gas-phase ligand-exchange reaction Si(OCH3)4 + AlH3 → SiH(OCH3)3 + AlH2(CH3O) by transition-state theory with Eckart tunneling on PBE0-D3(BJ)//ωB97X-D3(BJ) (remark: not checked against measurements; overstated, as the saddle lies below the reactants) → log10 rate constant (cm3 molecule-1 s-1, 100 °C, high-P limit) -10.1, log10 rate constant (cm3 molecule-1 s-1, 200 °C, high-P limit) -10.7, log10 rate constant (cm3 molecule-1 s-1, 300 °C, high-P limit) -11.2, log10 rate constant (cm3 molecule-1 s-1, 400 °C, high-P limit) -11.4
the gas-phase reaction MoO2Br2 + Si(NH2)(OSiH3)3 → MoO(NHSi(OSiH3)3)(OH)Br2, second reactant: a molecular model of an amino group on oxide; surface modeled: silicon oxynitride by transition-state theory with Eckart tunneling on r2SCAN-D4//ωB97X-D3(BJ) (remark: not checked against measurements; another of the model's groups binds in the highest saddle, which may lie too low) → log10 rate constant (cm3 molecule-1 s-1, 100 °C, high-P limit) -28.4, log10 rate constant (cm3 molecule-1 s-1, 200 °C, high-P limit) -26.2, log10 rate constant (cm3 molecule-1 s-1, 300 °C, high-P limit) -24.8, log10 rate constant (cm3 molecule-1 s-1, 400 °C, high-P limit) -23.7